First-principles data

Q: What does r2SCAN give for NaYP2O7 in P21 (at 300 K)?
A: The κ_ph is 1.3 W/(m K), the isotopically pure lattice thermal conductivity is 1.3 W/(m K), the polycrystalline lattice thermal conductivity (100 nm grain size) is 1.2 W/(m K), the lattice thermal diffusivity α_L is 0.64 mm²/s and the heat-capacity-weighted anharmonic linewidth (% of frequency) is 4.0.

Q: What does r2SCAN give for SrN in C2/m (T/K = 300)?
A: The lattice thermal conductivity κ_L in the a direction is 2.7 W/(m K).